First-principles data

formula  symmetry  theory  result
Rb6Au2IBr3  No. 5  DFT-PBEsol  Hill-averaged shear modulus G_H 5.93 GPa; Young's modulus (Voigt–Reuss–Hill average) 15.32 GPa; ν_H 0.291; v_L (polycrystal) 2.184 km/s; transverse sound velocity v_t of the polycrystalline aggregate 1.185 km/s
Ba2CaSe3  No. 164  PET-OMAD-S (machine-learned potential)  Hill-averaged shear modulus G_H 24.56 GPa; Young's modulus (Voigt–Reuss–Hill average) 61.58 GPa; second-order elastic constant C11 70.09 GPa; second-order elastic constant C12 24.34 GPa; second-order elastic constant C13 29.32 GPa; second-order elastic constant C33 69.22 GPa
InGa3N2As2  No. 156  DFT-PBEsol  Hill-averaged shear modulus G_H 31.68 GPa; Young's modulus (Voigt–Reuss–Hill average) 84.73 GPa; second-order elastic constant C11 122.3 GPa; second-order elastic constant C12 57.07 GPa; second-order elastic constant C13 64.91 GPa; second-order elastic constant C33 177.0 GPa
Ag2CuAsS4  No. 82  DFT-PBEsol  Hill-averaged shear modulus G_H 18.15 GPa; Young's modulus (Voigt–Reuss–Hill average) 50.23 GPa; second-order elastic constant C11 91.05 GPa; second-order elastic constant C12 66.81 GPa; second-order elastic constant C13 63.25 GPa; second-order elastic constant C33 81.07 GPa